## Cd2SeSO8 (space group Pm, No. 6), +1% biaxial strain parallel to (001)
PBE results
lattice constant a: 5.042 Å
lattice constant b: 6.677 Å
lattice constant c: 4.966 Å
density: 4.611 g/cm³
mean distance to the nearest neighbour: 1.703 Å
shortest distance from O to its first shell of neighbours: 1.474 Å